Simulation summary

## gaseous AuCl(PMe3), name: chloro(trimethylphosphine)gold
ωB97X-D3(BJ) results
Au-Cl distance: 2.277 Å
Au-P distance: 2.230 Å
Cl-Au-P angle: 180 degrees

## gaseous AuCl(CO)⁺, doublet, cation of: carbonylchlorogold
ωB97X-D3(BJ) results
Au-Cl distance: 2.259 Å
Au-C distance: 1.997 Å
C-Au-Cl angle: 180 degrees